Q: What does DFT-r2SCAN give for Cu2YP2 [P-3m1]?
A: The ratio of absorption cross-section to particle volume for a small sphere suspended in water at wavelengths of 400 to 700 nm is 16 μm²/μm³ and the ratio of absorption cross-section to particle volume for a small sphere suspended in water at wavelengths of 700 to 1350 nm is 15 μm²/μm³.

Q: What does r²SCAN+rVV10 give for VSe2 [C2/m]?
A: The ratio of absorption cross-section to particle volume for a small sphere suspended in water at wavelengths of 400 to 700 nm is 15 μm²/μm³ and the ratio of absorption cross-section to particle volume for a small sphere suspended in water at wavelengths of 700 to 1350 nm is 3.9 μm²/μm³.